formula & space group & case & functional & remark & energy relative to the C2/m order with 100% unlike pairs [meV/atom] \\
\hline
Rb4CuAgP2 & C2/m, monoclinic & ordered C2/m structure with 33% unlike-atom pairs & vdW-DF2 & doubtful: it includes the strain energy of another functional's geometry & 1.348 \\